With r2SCANh, we obtain for trigonal Ba4Ni3O9 [No. 150] (remark: the magnetic order is undecided) a net magnetization of 0.12 Bohr magnetons per atom.
With r2SCANh, we obtain for CaIn2O4 [Fd-3m] a net magnetization of 0.00 Bohr magnetons per atom.
Calculations on trigonal Li6Zn2In4Ga8Se12S5 [No. 156] with r2SCAN+rVV10 yield a net magnetization of 0.00 Bohr magnetons per atom.
With r2SCAN+rVV10, we obtain for rhombohedral ZnGaAsS [No. 160] a net magnetization of 0.00 Bohr magnetons per atom.
With HSE06, we obtain for orthorhombic Cu2CdSiS4 [No. 26] a net magnetization of 0.00 Bohr magnetons per atom.
Calculations on orthorhombic HgCdZn [No. 40] with r2SCAN+rVV10 yield a net magnetization of 0.00 Bohr magnetons per atom.
Calculations on LiGa3SnP4 [R3m] with r2SCAN+rVV10 yield a net magnetization of 0.00 Bohr magnetons per atom.
Calculations on orthorhombic KTlSe [No. 31] with r2SCAN+rVV10 yield a net magnetization of 0.00 Bohr magnetons per atom.